DFT results

Task: estimate the PBEsol result for Sr2Ca4TeSe5 (C2/m) (remark: doubtful: it relaxed to a cell whose proportions differ from the given one's by over 8%).
Answer: bulk modulus 47 GPa